First-principles data

When an ordered alloy with C on 1 of 8 Ga sites in GaAs (F-43m) (neutral Ga7CAs8 cell of symmetry F-43m, in tension along [111], other stresses relaxed) is calculated with r2SCAN meta-GGA (remark: the structure may change to another form before the highest stress; run without spin, though a magnetic state lies lower at the highest stress), the strain energy (at 22.5% tensile strain) is 213.6 meV/atom.
When Ge (Fd-3m) (in compression along [100], other stresses relaxed) is calculated with r2SCAN meta-GGA, the strain energy (at 12% compressive strain) is 95.0 meV/atom, the strain energy (at 14% compressive strain) is 124.3 meV/atom, the strain energy (at 16% compressive strain) is 155.6 meV/atom, the strain energy (at 18% compressive strain) is 187.8 meV/atom, the strain energy (at 20% compressive strain) is 220.9 meV/atom and the strain energy (at 22% compressive strain) is 254.0 meV/atom.
When Si$_3$N$_4$ (P6$_3$/m) (β-Si$_3$N$_4$ structure, equibiaxial tensile strain in the (11-20) plane, out-of-plane lattice relaxed) is calculated with r2SCAN meta-GGA, the strain energy (at 12% biaxial strain) is 385.6 meV/atom, the strain energy (at 14% biaxial strain) is 504.3 meV/atom and the strain energy (at 16% biaxial strain) is 632.1 meV/atom.
We ran r2SCAN meta-GGA on an ordered alloy with Pb substituting for 1 of 16 Si atoms in Si (Fd-3m) (F-43m Si$_{15}$Pb cell, zero net charge, [111] tensile loading, transverse and shear stresses relaxed) and found that its strain energy (at 15% tensile strain) is 206.2 meV/atom, its strain energy (at 16.5% tensile strain) is 239.9 meV/atom, its strain energy (at 17.5% tensile strain) is 262.5 meV/atom, its strain energy (at 18.8% tensile strain) is 290.1 meV/atom and its strain energy (at 20% tensile strain) is 316.7 meV/atom.
When NbN (Fm-3m) (tensile loading in the [111] direction, uniaxial stress state) is calculated with r2SCAN meta-GGA (remark: in r2SCAN the structure is unstable, or nearly so, even before it's strained), the strain energy (at 15% tensile strain) is 124.9 meV/atom, the strain energy (at 17.5% tensile strain) is 167.9 meV/atom, the strain energy (at 20% tensile strain) is 221.6 meV/atom, the strain energy (at 22.5% tensile strain) is 286.5 meV/atom, the strain energy (at 25% tensile strain) is 363.0 meV/atom and the strain energy (at 27.5% tensile strain) is 450.6 meV/atom.
When NiAl (Pm-3m) (in compression along [111], other stresses relaxed) is calculated with r2SCAN meta-GGA (remark: past the first instability in r2SCAN), the strain energy (at 24% compressive strain) is 1589.9 meV/atom, the strain energy (at 26% compressive strain) is 2006.1 meV/atom, the strain energy (at 28% compressive strain) is 2502.4 meV/atom and the strain energy (at 30% compressive strain) is 3094.2 meV/atom.
When Mo (Im-3m) (tensile loading in the [210] direction, uniaxial stress state) is calculated with r2SCAN meta-GGA, the strain energy (at 13.4% tensile strain) is 216.4 meV/atom, the strain energy (at 15% tensile strain) is 256.6 meV/atom and the strain energy (at 17.5% tensile strain) is 314.0 meV/atom.
We ran r2SCAN meta-GGA on an ordered alloy with Fe on 1 of 8 Al sites in AlN (P63mc) (wurtzite structure, neutral Al7FeN8 cell of symmetry P3m1, in shear on (10-10) along [-12-10], other stresses relaxed) and found that its strain energy (at 21% shear strain) is 151.8 meV/atom, its strain energy (at 22.9% shear strain) is 175.4 meV/atom, its strain energy (at 24.5% shear strain) is 194.3 meV/atom, its strain energy (at 26.2% shear strain) is 215.3 meV/atom and its strain energy (at 28% shear strain) is 235.4 meV/atom.
We ran r2SCAN meta-GGA on CaF$_2$ (Fm-3m) (CaF2 prototype, tensile axis ∥ [111], all other σ$_{ij}$ = 0) (remark: past the first instability in r2SCAN) and found that its strain energy (at 12.5% tensile strain) is 41.7 meV/atom, its strain energy (at 15% tensile strain) is 54.7 meV/atom, its strain energy (at 17.5% tensile strain) is 67.6 meV/atom and its strain energy (at 20% tensile strain) is 80.1 meV/atom.
We ran r2SCAN meta-GGA on Ta (Im-3m) (in tension along [210], other stresses relaxed) and found that its strain energy (at 1% tensile strain) is 0.9 meV/atom, its strain energy (at 2.5% tensile strain) is 5.6 meV/atom, its strain energy (at 5% tensile strain) is 22.3 meV/atom, its strain energy (at 7.5% tensile strain) is 47.6 meV/atom, its strain energy (at 10% tensile strain) is 78.7 meV/atom and its strain energy (at 12.5% tensile strain) is 113.0 meV/atom.
We ran r2SCAN meta-GGA on RuAl (Pm-3m) (tensile loading in the [221] direction, uniaxial stress state) (remark: run without spin, though a magnetic state lies lower at the highest stress) and found that its strain energy (at 1% tensile strain) is 1.3 meV/atom, its strain energy (at 2.5% tensile strain) is 7.7 meV/atom, its strain energy (at 5% tensile strain) is 28.8 meV/atom, its strain energy (at 7.5% tensile strain) is 60.6 meV/atom, its strain energy (at 10% tensile strain) is 100.4 meV/atom and its strain energy (at 12.5% tensile strain) is 145.9 meV/atom.
We ran r2SCAN meta-GGA on Au (Fm-3m) ((111)[-1-12] shear loading, all other σ$_{ij}$ = 0) and found that its strain energy (at 1.4% shear strain) is 0.1 meV/atom, its strain energy (at 3.5% shear strain) is 0.9 meV/atom and its strain energy (at 7% shear strain) is 4.1 meV/atom.